Relaxed structures from a DFT study of In on P's site at the P core of the perfect 60° dislocation in InP (F-43m)

They can include metastable forms and reference structures, such as a clean host or a free molecule. Learned potentials proposed many of the starting structures, and made any amorphous part.

The defect in the dipole's cell (In289P287), relaxed in r2SCAN:
576
Lattice="19.6787 -20.5315 -0.9592 23.5939 20.5315 0.4259 0 0 16.707" pbc="T T T"
P 25.762 -0.472 -0.332
P 23.934 -3.848 -0.052
In 19.055 -2.971 -0.056
P 16.714 -3.872 0.041
In 26.344 -2.99 -0.047
P 21.712 -7.256 0.124
P 29.088 -7.184 0.145
In 24.116 -6.409 0.097
P 31.572 -3.565 0.098
P 21.518 -17.536 0.205
In 23.978 -16.659 0.202
P 24.141 -14.091 0.222
In 26.586 -13.256 0.235
P 26.644 -10.669 0.197
In 21.779 -9.817 0.198
In 29.076 -9.796 0.227
In 16.904 -6.414 0.2
In 31.514 -6.22 0.199
In 16.814 -16.69 0.264
P 16.957 -14.138 0.33
In 19.348 -13.242 0.256
P 19.381 -10.686 0.254
In 12.059 -2.968 0.305
In 14.634 -9.872 0.388
P 14.564 -7.35 0.39
In 34.198 -2.891 0.411
P 12.249 -10.722 0.528
In 9.817 -6.606 0.627
P 42.123 -0.469 0.581
In 37.469 0.435 0.615
P 7.402 -7.343 0.748
P 34.998 -0.417 0.698
P 9.822 -4.124 0.771
P 38.005 2.953 0.766
In 5.34 -2.934 0.925
In 33.452 4.062 0.939
In 35.862 7.296 0.884
P 33.444 6.566 0.998
In 1.298 0.466 1.104
P 31.093 3.182 1.066
In 31.014 10.676 1.097
P 6.011 -0.437 1.157
In 8.542 0.42 1.185
P 9.242 2.915 1.192
In 28.662 7.347 1.173
P 28.616 9.869 1.202
In 11.831 3.69 1.329
P 11.778 6.311 1.285
P 26.314 6.42 1.304
In 14.205 7.242 1.337
P 21.49 9.821 1.344
P 14.211 9.852 1.268
In 16.65 10.689 1.332
In 23.888 10.695 1.307
P 16.723 13.269 1.332
P 23.945 13.251 1.343
In 26.338 14.152 1.294
In 26.452 3.877 1.36
P 19.131 6.406 1.391
In 21.533 7.26 1.375
In 19.17 14.099 1.369
P 19.391 16.66 1.435
P 26.526 16.702 1.391
In 21.849 17.545 1.436
P 16.887 2.983 1.47
P 24.113 2.959 1.476
In 19.292 3.841 1.49
P 14.949 -0.514 1.561
P 22.174 -0.461 1.745
P 29.319 -0.42 1.721
In 17.297 0.427 1.667
In 24.534 0.428 1.725
P 20.284 -3.848 2.05
In 22.666 -2.989 2.012
In 31.42 0.858 2.02
P 27.678 -3.803 2.078
In 15.468 -3.02 2.097
In 30.117 -2.893 2.125
P 25.374 -7.245 2.197
In 20.487 -6.4 2.206
In 27.794 -6.38 2.217
P 17.941 -17.578 2.343
In 20.359 -16.661 2.299
P 20.527 -14.102 2.339
In 22.944 -13.233 2.31
P 22.993 -10.667 2.288
P 30.276 -10.705 2.333
In 18.191 -9.82 2.345
In 25.414 -9.82 2.279
P 18.109 -7.273 2.289
P 32.727 -7.152 2.312
In 15.812 -13.248 2.428
P 13.171 -3.956 2.402
P 15.817 -10.713 2.464
In 13.355 -6.47 2.466
In 35.199 -6.383 2.458
P 35.384 -3.806 2.508
In 11.052 -9.906 2.628
In 37.901 -2.991 2.568
P 11.011 -7.4 2.695
P 38.556 -0.486 2.697
In 41.009 0.428 2.677
In 34.042 0.68 2.824
In 6.286 -6.446 2.855
In 8.782 -3.204 2.879
In 36.953 3.918 2.867
P 6.372 -3.91 2.985
P 34.56 3.159 3.005
P 37.017 6.442 2.958
In 32.264 7.374 3.102
P 9.548 -0.751 3.244
P 2.422 -0.429 3.19
In 4.887 0.465 3.233
P 5.486 2.992 3.247
In 29.921 4.048 3.168
P 29.873 6.555 3.248
P 32.221 9.885 3.17
In 8.001 3.799 3.278
P 8.109 6.385 3.289
In 27.448 10.726 3.303
In 13.004 10.758 3.343
P 13.155 2.863 3.433
P 15.46 6.386 3.439
In 10.565 7.212 3.361
In 25.121 7.282 3.397
P 17.863 9.819 3.424
P 25.071 9.831 3.388
In 20.284 10.67 3.433
P 27.48 13.263 3.365
In 22.775 14.112 3.44
In 13.605 0.288 3.543
P 27.65 3.012 3.454
In 15.573 3.801 3.523
P 22.743 6.399 3.466
In 17.884 7.244 3.469
P 20.359 13.235 3.453
P 22.996 16.667 3.517
In 25.416 17.587 3.492
P 20.53 2.971 3.597
In 22.907 3.845 3.554
P 25.764 -0.469 3.848
P 18.557 -0.45 3.795
In 20.929 0.428 3.799
In 28.08 0.502 3.772
P 23.935 -3.846 4.125
In 19.043 -2.975 4.112
In 26.344 -2.987 4.131
P 16.698 -3.876 4.207
P 21.713 -7.254 4.299
P 29.087 -7.185 4.324
In 24.117 -6.407 4.272
P 31.57 -3.566 4.275
P 21.52 -17.534 4.381
In 16.812 -16.688 4.438
In 23.98 -16.658 4.375
P 24.141 -14.091 4.399
In 26.587 -13.262 4.415
In 19.347 -13.239 4.43
P 19.382 -10.683 4.429
P 26.645 -10.674 4.375
In 21.779 -9.814 4.373
In 29.075 -9.797 4.409
In 16.901 -6.417 4.374
In 31.513 -6.221 4.377
P 11.437 -0.655 4.402
P 16.958 -14.137 4.503
P 14.547 -7.323 4.545
In 14.626 -9.851 4.554
In 12.078 -3.119 4.552
In 34.192 -2.891 4.587
P 12.246 -10.711 4.702
In 9.827 -6.613 4.805
P 42.13 -0.47 4.758
In 37.457 0.437 4.786
P 7.41 -7.33 4.93
P 34.987 -0.416 4.873
P 38.004 2.953 4.941
P 9.805 -4.123 4.961
In 5.357 -2.938 5.093
In 33.454 4.065 5.115
In 35.863 7.305 5.059
P 31.096 3.183 5.244
P 33.446 6.57 5.174
P 6.051 -0.454 5.301
In 8.596 0.376 5.316
In 1.308 0.466 5.283
In 28.665 7.354 5.349
In 31.021 10.686 5.275
P 9.226 2.894 5.372
P 14.207 9.832 5.443
P 28.623 9.877 5.379
In 11.802 3.618 5.492
In 26.453 3.88 5.538
P 11.777 6.263 5.454
P 26.317 6.424 5.482
In 14.192 7.217 5.512
P 21.487 9.815 5.52
In 16.644 10.675 5.508
In 23.885 10.693 5.482
P 23.949 13.249 5.519
P 16.721 13.259 5.508
In 19.167 14.093 5.544
In 26.344 14.15 5.467
P 16.865 2.963 5.644
P 19.12 6.394 5.567
In 21.524 7.254 5.55
P 19.392 16.655 5.611
P 26.541 16.7 5.562
In 21.85 17.543 5.613
P 14.935 -0.541 5.728
P 24.113 2.961 5.655
In 19.272 3.83 5.663
In 17.28 0.413 5.841
P 22.166 -0.461 5.922
P 29.324 -0.418 5.896
In 24.529 0.428 5.901
P 20.278 -3.849 6.22
In 22.661 -2.99 6.186
In 31.423 0.862 6.208
P 27.679 -3.801 6.254
In 15.501 -3.015 6.288
In 30.118 -2.892 6.302
P 25.375 -7.243 6.372
In 20.486 -6.4 6.38
In 27.794 -6.377 6.393
P 17.94 -17.58 6.514
In 20.356 -16.654 6.469
P 20.525 -14.098 6.512
In 22.94 -13.227 6.482
P 22.993 -10.662 6.462
P 30.276 -10.726 6.507
In 18.192 -9.822 6.521
In 25.413 -9.817 6.452
P 18.109 -7.275 6.462
P 32.724 -7.162 6.487
In 15.813 -13.247 6.598
P 15.816 -10.711 6.624
In 35.195 -6.39 6.632
P 13.217 -3.976 6.643
In 13.365 -6.496 6.652
P 35.378 -3.812 6.681
In 37.893 -2.995 6.739
In 11.053 -9.907 6.808
In 40.988 0.429 6.837
P 11.012 -7.399 6.88
P 38.542 -0.489 6.866
In 6.286 -6.443 7.039
In 34.046 0.682 7.006
In 36.955 3.919 7.042
In 8.774 -3.179 7.083
P 37.017 6.444 7.132
P 6.371 -3.908 7.167
P 34.562 3.162 7.181
In 29.922 4.051 7.343
In 32.265 7.375 7.277
P 32.222 9.886 7.347
P 2.451 -0.429 7.359
In 4.936 0.452 7.39
P 5.482 2.988 7.422
P 29.874 6.558 7.423
P 9.529 -0.736 7.465
In 7.995 3.778 7.461
P 8.109 6.368 7.467
In 10.57 7.183 7.531
In 13.001 10.745 7.517
In 27.447 10.725 7.48
P 27.48 13.262 7.542
P 13.143 2.844 7.608
P 27.653 3.012 7.63
P 15.454 6.373 7.616
P 22.738 6.396 7.641
In 17.877 7.236 7.647
In 25.116 7.281 7.573
P 17.861 9.812 7.601
P 25.069 9.83 7.563
In 20.281 10.667 7.609
P 20.359 13.232 7.628
In 22.777 14.111 7.614
In 13.575 0.267 7.703
In 15.56 3.786 7.703
In 22.899 3.841 7.729
P 23.004 16.667 7.69
In 25.427 17.589 7.661
P 20.519 2.968 7.771
In 28.082 0.501 7.946
P 18.54 -0.456 7.973
P 25.768 -0.47 8.019
In 20.915 0.425 7.975
P 23.935 -3.848 8.298
In 19.053 -2.977 8.292
In 26.344 -2.988 8.306
In 24.118 -6.408 8.448
P 16.71 -3.88 8.395
P 21.512 -17.533 8.55
In 23.97 -16.646 8.541
P 26.643 -10.669 8.547
In 21.78 -9.816 8.55
P 21.713 -7.256 8.474
P 29.088 -7.187 8.498
P 31.571 -3.566 8.451
In 16.814 -16.694 8.612
P 24.136 -14.081 8.57
In 26.583 -13.255 8.581
In 19.349 -13.242 8.609
P 19.383 -10.686 8.604
In 29.076 -9.8 8.578
In 16.91 -6.422 8.553
In 31.513 -6.222 8.55
P 11.422 -0.662 8.607
P 16.96 -14.143 8.672
In 14.634 -9.877 8.724
P 14.564 -7.352 8.714
In 12.06 -3.119 8.758
In 34.195 -2.892 8.763
P 12.247 -10.718 8.878
P 42.101 -0.47 8.917
In 9.825 -6.618 8.992
In 37.466 0.435 8.967
P 7.409 -7.335 9.11
P 34.996 -0.418 9.05
P 38.005 2.952 9.117
P 9.792 -4.128 9.155
In 35.862 7.299 9.236
In 5.353 -2.935 9.276
In 33.453 4.063 9.292
P 33.445 6.567 9.349
In 1.265 0.473 9.415
P 31.095 3.181 9.418
P 6.051 -0.453 9.493
In 28.665 7.353 9.525
In 31.02 10.681 9.452
In 8.621 0.362 9.562
P 9.222 2.887 9.566
P 11.777 6.247 9.634
P 14.205 9.825 9.62
P 28.621 9.876 9.555
In 26.342 14.148 9.643
In 11.798 3.597 9.674
In 26.454 3.88 9.711
P 19.115 6.388 9.745
P 26.317 6.423 9.656
In 14.189 7.209 9.688
In 21.52 7.25 9.726
P 21.484 9.812 9.696
In 16.641 10.671 9.683
In 23.883 10.691 9.658
P 23.947 13.247 9.695
P 16.717 13.255 9.682
In 19.163 14.09 9.717
P 26.539 16.697 9.738
P 16.855 2.953 9.824
P 24.115 2.96 9.827
In 19.265 3.822 9.841
P 19.383 16.652 9.782
In 21.838 17.541 9.776
P 14.896 -0.548 9.935
In 17.254 0.398 10.02
P 22.179 -0.463 10.085
P 29.321 -0.42 10.073
In 24.538 0.429 10.071
P 20.287 -3.851 10.398
P 27.678 -3.803 10.43
In 22.668 -2.991 10.362
In 31.423 0.858 10.375
P 25.373 -7.244 10.549
In 15.51 -3.013 10.476
In 30.117 -2.894 10.477
In 20.358 -16.663 10.648
P 22.992 -10.666 10.642
In 25.412 -9.819 10.629
P 18.115 -7.278 10.639
In 20.492 -6.402 10.557
In 27.794 -6.38 10.569
P 17.939 -17.578 10.695
P 20.526 -14.104 10.692
In 22.942 -13.232 10.664
P 30.276 -10.718 10.68
In 18.195 -9.826 10.697
P 32.725 -7.156 10.662
In 15.817 -13.264 10.772
P 15.825 -10.732 10.794
In 13.376 -6.554 10.818
In 35.197 -6.386 10.808
P 13.246 -4.038 10.788
P 35.383 -3.808 10.859
In 37.899 -2.993 10.918
In 11.051 -9.922 10.986
P 38.556 -0.488 11.048
In 41.008 0.428 11.025
P 11.01 -7.415 11.06
In 6.282 -6.452 11.218
In 34.045 0.679 11.179
In 36.954 3.915 11.219
P 6.364 -3.916 11.345
In 8.771 -3.198 11.291
P 37.017 6.439 11.308
P 34.561 3.158 11.357
P 2.354 -0.427 11.502
In 4.786 0.489 11.477
In 29.92 4.045 11.52
In 32.262 7.367 11.454
P 32.219 9.877 11.524
P 5.466 2.996 11.584
In 7.986 3.809 11.633
P 8.102 6.391 11.637
P 29.871 6.552 11.599
In 10.567 7.194 11.699
In 25.12 7.282 11.747
P 25.069 9.83 11.738
In 27.446 10.724 11.656
In 13.002 10.752 11.689
P 27.475 13.261 11.719
P 9.514 -0.758 11.751
P 13.137 2.83 11.805
P 27.65 3.009 11.805
P 15.452 6.369 11.794
P 22.742 6.399 11.815
In 17.876 7.235 11.825
P 17.858 9.81 11.776
In 20.279 10.665 11.785
P 20.351 13.229 11.802
In 22.767 14.107 11.787
In 25.393 17.582 11.822
P 20.53 2.971 11.942
In 15.564 3.782 11.891
In 22.906 3.846 11.902
P 22.978 16.663 11.859
In 13.645 0.28 11.99
P 18.58 -0.454 12.122
In 20.945 0.429 12.138
In 28.08 0.499 12.123
P 25.764 -0.471 12.197
P 23.935 -3.848 12.477
In 19.061 -2.974 12.468
In 26.344 -2.989 12.483
In 24.117 -6.409 12.626
P 16.721 -3.878 12.575
P 31.571 -3.566 12.627
P 21.516 -17.536 12.733
In 23.975 -16.663 12.724
P 26.643 -10.669 12.726
In 21.779 -9.817 12.729
P 21.712 -7.256 12.655
P 29.088 -7.186 12.674
In 16.91 -6.422 12.727
In 31.514 -6.221 12.727
In 16.814 -16.691 12.794
P 24.14 -14.093 12.751
In 26.584 -13.256 12.765
In 19.348 -13.243 12.786
P 19.381 -10.687 12.785
In 29.076 -9.798 12.754
P 11.48 -0.826 12.775
P 16.957 -14.139 12.858
In 14.643 -9.906 12.895
P 14.582 -7.39 12.878
In 12.099 -3.313 12.927
In 34.197 -2.891 12.941
P 12.249 -10.726 13.056
P 42.124 -0.47 13.11
In 37.466 0.434 13.143
In 9.816 -6.652 13.179
P 34.994 -0.416 13.227
P 7.396 -7.353 13.289
P 38.005 2.952 13.295
P 9.775 -4.165 13.352
In 5.303 -2.946 13.43
In 35.861 7.292 13.412
In 33.452 4.058 13.468
P 33.443 6.562 13.527
P 5.818 -0.425 13.578
In 8.257 0.428 13.616
In 1.301 0.466 13.632
P 31.094 3.177 13.596
In 31.013 10.666 13.629
P 9.189 2.878 13.72
In 28.661 7.345 13.701
P 28.613 9.866 13.732
P 11.772 6.271 13.804
P 26.313 6.419 13.833
P 14.207 9.84 13.793
In 23.884 10.692 13.832
In 26.327 14.146 13.816
In 11.798 3.627 13.86
In 26.451 3.876 13.888
P 19.129 6.404 13.92
In 14.193 7.227 13.862
In 21.531 7.258 13.901
P 21.487 9.818 13.872
In 16.646 10.682 13.858
P 23.936 13.246 13.868
P 16.72 13.264 13.858
In 19.167 14.096 13.895
P 26.497 16.695 13.903
P 16.884 2.971 14.002
P 24.112 2.959 14.004
In 19.286 3.84 14.011
P 19.389 16.657 13.962
In 21.847 17.544 13.963
P 15.003 -0.503 14.143
In 17.342 0.416 14.178
P 22.171 -0.462 14.269
P 29.321 -0.42 14.25
In 24.533 0.427 14.252
In 22.665 -2.99 14.541
P 20.284 -3.848 14.58
P 27.678 -3.802 14.608
In 15.495 -3.008 14.64
In 31.422 0.857 14.56
P 25.374 -7.244 14.727
In 20.487 -6.4 14.736
In 27.794 -6.379 14.746
In 30.118 -2.894 14.655
In 20.359 -16.662 14.829
In 22.943 -13.234 14.84
P 22.993 -10.668 14.819
In 25.413 -9.818 14.807
P 18.109 -7.275 14.82
P 32.726 -7.154 14.84
P 17.941 -17.578 14.874
P 20.526 -14.103 14.87
P 30.277 -10.711 14.858
In 18.19 -9.823 14.876
In 15.814 -13.252 14.958
P 15.816 -10.717 14.991
In 13.402 -6.583 14.983
In 35.199 -6.384 14.986
P 13.277 -4.094 15
P 35.384 -3.807 15.037
In 37.901 -2.992 15.097
In 11.049 -9.926 15.163
P 11.024 -7.424 15.239
P 38.555 -0.487 15.225
In 41.006 0.427 15.204
In 6.245 -6.485 15.391
In 34.047 0.679 15.359
In 36.954 3.915 15.397
P 6.271 -3.957 15.506
In 8.663 -3.241 15.46
In 11.414 -0.638 15.514
P 34.56 3.159 15.536
P 37.017 6.44 15.487
In 32.261 7.364 15.632
P 8.962 -0.725 15.706
P 2.421 -0.43 15.721
In 29.919 4.045 15.696
P 32.217 9.873 15.701
In 4.888 0.469 15.763
P 5.48 2.994 15.775
In 7.993 3.796 15.803
P 8.107 6.384 15.818
P 29.869 6.551 15.777
In 27.434 10.707 15.834
In 10.565 7.203 15.876
In 25.116 7.275 15.926
P 25.058 9.821 15.916
In 13.004 10.755 15.868
P 27.444 13.24 15.894
P 27.648 3.008 15.983
P 13.234 3.051 15.985
P 22.738 6.396 15.994
P 15.498 6.469 15.967
In 17.92 7.291 15.999
P 17.88 9.856 15.954
In 20.3 10.69 15.963
P 20.364 13.249 15.982
In 22.78 14.119 15.969
P 22.996 16.672 16.045
In 25.415 17.588 16.019
P 20.528 2.972 16.122
In 22.905 3.843 16.081
In 15.652 3.906 16.062
In 13.75 0.512 16.153
P 18.569 -0.448 16.328
In 20.937 0.43 16.329
In 28.078 0.498 16.3
